DFT results

DFT-LDA run on Mg2GaAlIn2O8 (Pm), +2% uniaxial strain parallel to [001] (remark: doubtful) finished: hole mass (harmonic mean over directions) = 2.549 m_e
r2SCAN meta-GGA run on MnV3Cu4O8 (R-3m) finished: largest spin moment on one atom = 4.230 μB
DFT (PBE) run on C (Fd-3m) finished: shear modulus (Hill average) = 511.9 GPa, Young's modulus (Hill average) = 1097 GPa, elastic constant C11 = 1034 GPa, elastic constant C12 = 122.8 GPa, elastic constant C44 = 553.5 GPa [lab value: shear modulus 536 GPa (diamond, isotropic-solid value), Young's modulus 1000 GPa (diamond, type IIa), C11 1079.9 GPa (diamond, single crystal, isotopically pure 12C, Brillouin scattering), C12 125 GPa (cubic, single crystal), C44 576 GPa (cubic, single crystal)]
r2SCAN meta-GGA run on NbMoRuCo (Pmmm) finished: density of states within about 0.2 eV of the Fermi level = 1.013 states/eV per atom, mean Fermi velocity = 4.608 10⁵ m/s